Simulation summary

When a defect pair of Ga incorporated on the Al sublattice and C incorporated on the Al sublattice in corundum (alumina) is calculated with r²SCAN (remark: C_Al–Ga_Al(-4) has rearranged away from the named sites; the host may rearrange around C_Al–Ga_Al(-4); C_Al–Ga_Al(-4) may not be converged; C_Al–Ga_Al(-5) can rearrange into a lower defect; C_Al–Ga_Al(-5) has rearranged away from the named sites; the host may rearrange around C_Al–Ga_Al(-5); some electrons of C_Al–Ga_Al(-5) may be the host's own; C_Al–Ga_Al(-5) may not be converged), the transition level above valence band (-4/-5) is 7.23 eV.
When an O monovacancy in La$_2$Ti$_2$O$_5$S$_2$ (I4/mmm, No. 139) (site 8g at 0 0.5 0.09, in the growth that favours it most) is calculated with r2SCAN with HSE06 band edges (remark: further charges may be stable; By its imaginary polar vibration the perfect crystal would distort at 0 K, and these numbers are for the undistorted form), the formation energy with Fermi level in mid gap is 0.09 eV.
We ran r²SCAN on a (0 1 0) slab of Sc$_3$AlO (Cmcm, No. 63) (terminated by half a plane of O over Sc) and found that its surface energy is 1.5 J/m².
We ran r2SCAN+rVV10 with HSE06 band edges on antisite Mo on the Se sublattice in 2H-molybdenum diselenide (P6$_3$/mmc, No. 194) (in the growth that favours it most) (remark: The perfect crystal gains by a distortion that a defect or a carrier set off in another calculation, so it is probably unstable at 0 K, and these numbers are for the undistorted form) and found that its formation energy with Fermi level at valence band top (charge +2) is 3.30 eV, its formation energy with Fermi level at valence band top (charge +1) is 3.15 eV, its formation energy with Fermi level at valence band top (charge 0) is 3.69 eV, its formation energy with Fermi level at valence band top (charge -1) is 4.61 eV and its formation energy with Fermi level at valence band top (charge -2) is 7.08 eV.
When a (0 1 0) slab of GdNiGe$_3$ (Cmmm, No. 65) (terminated by 2 Ge over Ni) is calculated with r²SCAN, the work function is 5.2 eV.
When a (0 1 $\bar{1}$) slab of In$_4$Sn$_3$O$_{12}$ (P1, No. 1) (terminated by O over O, 2 O and O, from the bulk band edges) is calculated with r²SCAN, the ionization potential is 7.2 eV.
We ran r²SCAN on B on C's site next to O on C's site in 4H-SiC (P63mc) and found that its transition level above valence band (+1/0) is 2.04 eV and its transition level above valence band (0/-1) is 2.26 eV.
We ran r2SCAN+rVV10 on Sn$_2$TeBr$_2$ (R$\bar{3}$m, No. 166) and found that its calculated least direct gap is 1.32 eV and its calculated band gap with spin-orbit coupling is 1.19 eV.